Compound	Theory	Work of interfacial separation [J m-2]	Smallest cross-interface atomic separation [Å]	Interface dipole potential [eV]
BaSi2O5(100) grown on AlP(111)A	r2SCAN+rVV10	0.671	1.86	-2.99
P-3m1 PtS2(0001) on F-43m CdTe(111)B	r2SCAN+rVV10	0.333	2.66	-0.149